Simulation summary

Within HSE06, the zinc-vacancy pair (Zn_{Al}–Vac_{Al}) in wurtzite aluminum nitride [P6₃mc] (charge -1, spin 3/2, about Cs symmetry, nucleus: N with 2 Al at 1.83 to 1.84 Å and 1 Zn at 1.97 Å, with the most spin) is found to have an isotropic part of the nitrogen-14 hyperfine tensor of 10.6 MHz, a ¹⁴N anisotropic hyperfine constant b (A∥ = a + 2b) of 11.9 MHz, a ¹⁴N NQCC of 5.25 MHz, an EFG asymmetry parameter η of 0.10, a Voronoi spin population of the atom of 0.797 electrons and a local s-channel spin population (PAW-sphere projection) of 0.021 electrons.

Within DD-PBE0 on HSE06 geometries, cobalt incorporated on the boron sublattice in cubic boron nitride (BN) [F4̄3m] (charge 0, spin 1, about Cs symmetry, nucleus: N with 3 B at 1.51 to 1.55 Å and 1 Co at 1.77 Å, 1.77 Å from the atom with the most spin) is found to have an isotropic part of the nitrogen-14 hyperfine tensor of 0.93 MHz, a ¹⁴N anisotropic hyperfine constant b (A∥ = a + 2b) of -1.40 MHz and a Voronoi spin population of the atom of 0.018 electrons.

Mn on Ga's site next to Sc on Ga's site in wurtzite GaN [P63mc] (charge +2, spin 1, about Cs symmetry, nucleus: N with 1 Mn at 1.80 Å and 3 Ga at 2.04 Å, 1.8 Å from the atom with the most spin, mean of 2 alike) was studied in r2SCAN on HSE06 geometries (remark: in a test radical the isotropic part was over 25% off the all-electron value), where its isotropic part of the nitrogen-14 hyperfine tensor equals -1.40 MHz and its ¹⁴N anisotropic hyperfine constant b (A∥ = a + 2b) equals -1.60 MHz.